Calculated properties

[r2SCAN meta-GGA] Al₃Zr₂ [#43], (010) facet, terminated by a half-occupied layer of Al, with Zr beneath: work function = 3.84 eV
[r2SCAN meta-GGA] Al₁₂Re [#204], (211) facet, terminated by a half-occupied layer of Al, with Al beneath: work function = 4.16 eV
[r2SCAN meta-GGA] nickel cobalt sulfide [#227], (110) facet, terminated by a half-occupied layer of S, with a half-occupied layer of Co, a half-occupied layer of S and NiCoS₂ beneath: work function = 5.46 eV
[r2SCAN meta-GGA] Au₆ScY [#25], (010) facet, YAu-terminated, with 2 Au beneath: work function = 2.87 eV
[r2SCAN meta-GGA] MnSc₆Sb₂ [#189], (11-20) facet, Sc-terminated, with 2 Sc beneath: work function = 2.98 eV
[r2SCAN meta-GGA] Nb3B3C [Cmcm], (010) surface, ending in NbC over NbC: work function = 3.15 eV
[r2SCAN meta-GGA] half-Heusler CoTiAs [#216], (111) facet, Ti-terminated, with Co beneath: work function = 3.59 eV
[r2SCAN meta-GGA] ZnHf₃N [#63], (001) facet, HfZn-terminated, with Hf beneath: work function = 3.92 eV
[r2SCAN meta-GGA] EuRhSi3 [I4mm], (101) surface, ending in Si over Si and Rh: work function = 4.87 eV
[r2SCAN meta-GGA] W₁₇O₄₇ [#10], (001) facet, W-terminated, with O and O beneath: work function = 5.16 eV
[r2SCAN meta-GGA] Ag₂Ca₆Sr [#12], (001) facet, Ca-terminated, with Ca and Ag beneath: work function = 2.74 eV
[r2SCAN+rVV10] ZnCuAgGeTe₄ [#82], (110) facet, terminated by a half-occupied layer of Te, with AgCuTe₂ beneath: work function = 5.18 eV
[r2SCAN meta-GGA] CuPtLa₂ [#26], (001) facet, terminated by a half-occupied layer of La, with Cu beneath: work function = 2.67 eV
[r2SCAN meta-GGA] CrSmB₄ [#55], (211) facet, terminated by 2 B, with SmCrB₂ beneath: work function = 3.84 eV
[r2SCAN meta-GGA] NiAs-type SnCu, (0001) facet, Sn-terminated, with Cu beneath: work function = 4.45 eV
[r2SCAN meta-GGA] Y₄GeSi₃ [#25], (010) facet, Y₂GeSi-terminated, with Y₂Si₂ beneath: work function = 3.76 eV
[r2SCAN meta-GGA] Be₁₂Mo [#139], (100) facet, MoBe₄-terminated, with Be beneath: work function = 5.12 eV
[r2SCAN meta-GGA] Ti₂Na₂Sb₂O [#139], (101) facet, Na-terminated, with Sb beneath: work function = 3.27 eV
[r2SCAN meta-GGA] Bi₂NbTi₅ [#115], (100) facet, terminated by a half-occupied layer of Ti, with Ti₂Bi beneath: work function = 3.48 eV
[r2SCAN meta-GGA] NbHf₂Si₂ [#127], (110) facet, Hf-terminated, with 2 Nb beneath: work function = 4.19 eV
[r2SCAN+rVV10] AuBaAs [#194], (10-12) facet, AuAs-terminated, with 2 Ba beneath: work function = 3.13 eV
[r2SCAN meta-GGA] Rh₄TaMg₃ [#47], (010) facet, MgTaRh₂-terminated, with Mg₂Rh₂ beneath: work function = 4.46 eV
[r2SCAN meta-GGA] Ca4PdGa3 [Pmm2], (001) surface, ending in Ca over Ga, Ga, Ca and Ca: work function = 2.78 eV
[r2SCAN meta-GGA] Hf5AlSn2 [I4/mcm], (110) surface, ending in Hf2Sn2 over 2 Hf: work function = 4.28 eV